Simulation summary

* alpha-MgH₂ [P4₂/mnm, #136], temperature: 300, bands: hse06, carriers: electrons, doping: 19: perturbation theory (r2SCAN) electronic permittivity, as AMSET was given it 3.6
* K2SnSbCl [P3m1], temperature: 300, bands: hse06, carriers: electrons, doping: 19: perturbation theory (r2SCAN) electronic permittivity, as AMSET was given it 6.6
* Ag₃Au₃Sn₁₀P₁₂ [R3m, #160], temperature: 600, bands: hse06, carriers: holes, doping: 19: perturbation theory (r2SCAN) electronic permittivity, as AMSET was given it 18.4
* CsCuO [Cmcm], temperature: 300, bands: hse06, carriers: holes, doping: 19: perturbation theory (r2SCAN+U) electronic permittivity, as AMSET was given it 3.5
* Cu₂ZnSiSe₂S₂ [C2, #5]: perturbation theory (r2SCAN) electronic permittivity, as AMSET was given it 7.5
* MgTe₉ [C2, #5], temperature: 600, bands: hse06, carriers: holes, doping: 19: perturbation theory (r2SCAN) electronic permittivity, as AMSET was given it 22.9
* Ba₄Bi₂Te [I4̄2d, #122], temperature: 600, bands: hse06, carriers: electrons, doping: 19: perturbation theory (r2SCAN) electronic permittivity, as AMSET was given it 9.0
* LuCu₂InTe₄ [I4̄, #82], temperature: 600, bands: hse06, carriers: holes, doping: 19: perturbation theory (r2SCAN) electronic permittivity, as AMSET was given it 9.3